At the RPBE on rescaled r2SCAN geometries level, a pair of substitutional Si and S atoms on the Cu sublattice of Cu (Fm3̄m) (4.46 Å pair in a 108-site cell, parent sites 4.37 Å apart, 2 host atoms common to both first shells) (remark: the same calculation in r2SCAN missed its lab check on indium's pairs in Cu and Ag) shows a binding energy E_b (positive values indicate an attractive interaction) of -0.009 eV. According to rev-vdW-DF2 on r2SCAN+rVV10 geometries, one Fe atom on free-standing monolayer 1T-HfS2 with two S vacancies, one in each face and as close as they can be (remark: the same calculation in r2SCAN+rVV10 missed its lab check) has an E_b at the lowest-energy site, relative to the free atom (positive = bound) of 4.31 eV, a transition-state energy for penetration relative to the free atom of -2.78 eV, an energy at the most stable site relative to an adatom on the pristine sheet of -0.41 eV and a transition-state energy of through-layer migration, adatom on the pristine layer as reference of 1.13 eV. According to RPBE on rev-vdW-DF2 geometries, one titanium atom on an unsupported 1H-phase TaS₂ monolayer with one sulfur vacancy on the upper side (remark: the same calculation in r2SCAN+rVV10 missed its lab check) has an E_b at the lowest-energy site, relative to the free atom (positive = bound) of 5.07 eV, a transition-state energy for penetration relative to the free atom of -2.85 eV, an energy at the most stable site relative to an adatom on the pristine sheet of 0.72 eV and a transition-state energy of through-layer migration, adatom on the pristine layer as reference of 2.94 eV. According to RPBE on rescaled r2SCAN geometries, the Ti_Al-B_i pair in Al (Fm3̄m) (separated by 2.18 Å, 4 host atoms adjacent to both, 5 Al around B, 108-site supercell) (remark: not checked against measurements; takes r2SCAN's k-mesh correction, which is too large for this functional; the interaction reaches far, so further shells and periodic images may matter) has a binding energy E_b (positive values indicate an attractive interaction) of 0.231 eV. At the HSE06+rVV10 on r2SCAN+rVV10 geometries level, Re single atom + 2 V_S2 (adjacent columns) in free-standing 1H-MoS₂ monolayer (remark: the same calculation in r2SCAN+rVV10 missed its lab check; a second code binds it more weakly) shows an E_b at the lowest-energy site, relative to the free atom (positive = bound) of 5.89 eV and a transition-state energy for penetration relative to the free atom of -4.01 eV. According to HSE06+rVV10 on r2SCAN+rVV10 geometries, single Ti atom on free-standing monolayer 1H-WSe₂ with a V_WSe6 vacancy complex (one W and its six Se neighbours missing) (remark: the same calculation in r2SCAN+rVV10 missed its lab check; includes a lasting relaxation of the sheet; the empty opening is metastable) has an E_b at the lowest-energy site, relative to the free atom (positive = bound) of 6.10 eV and an energy at the most stable site relative to an adatom on the pristine sheet of -4.74 eV. According to rev-vdW-DF2 on r2SCAN+rVV10 geometries, single K atom on freestanding pristine monolayer 1T-HfS₂ (remark: the same calculation in r2SCAN+rVV10 missed its lab check) has an E_b at the lowest-energy site, relative to the free atom (positive = bound) of 2.65 eV. At the HSE06+rVV10 on r2SCAN+rVV10 geometries level, single K atom on freestanding pristine monolayer 1T-SnS₂ (remark: the same calculation in r2SCAN+rVV10 missed its lab check) shows an E_b at the lowest-energy site, relative to the free atom (positive = bound) of 2.58 eV. At the HSE06+rVV10 on r2SCAN+rVV10 geometries level, one Pt atom on a free-standing trigonal-prismatic (1H) MoSe₂ monolayer lacking one Se atom in the upper face and the Se atom directly beneath it (remark: the same calculation in r2SCAN+rVV10 missed its lab check) shows an E_b at the lowest-energy site, relative to the free atom (positive = bound) of 5.36 eV and an energy at the most stable site relative to an adatom on the pristine sheet of -2.52 eV. At the HSE06+rVV10 on r2SCAN+rVV10 geometries level, one Sb atom on free-standing monolayer 1H-MoS2 with a vacancy of one Mo and all its six S neighbours (remark: the same calculation in r2SCAN+rVV10 missed its lab check; the empty opening is metastable) shows an E_b at the lowest-energy site, relative to the free atom (positive = bound) of 7.09 eV and an energy at the most stable site relative to an adatom on the pristine sheet of -6.79 eV. According to RPBE on r2SCAN+rVV10 geometries, one Ir atom on free-standing pristine monolayer h-BN, at 4% biaxial tension (remark: the same calculation in r2SCAN+rVV10 missed its lab check) has an E_b at the lowest-energy site, relative to the free atom (positive = bound) of 0.77 eV and a transition-state energy for penetration relative to the free atom of 3.02 eV. According to HSE06+rVV10 on r2SCAN+rVV10 geometries, single Rh atom on freestanding pristine monolayer 1T-SnS₂ (remark: the same calculation in r2SCAN+rVV10 missed its lab check) has an E_b at the lowest-energy site, relative to the free atom (positive = bound) of 4.19 eV and a transition-state energy for penetration relative to the free atom of -2.18 eV.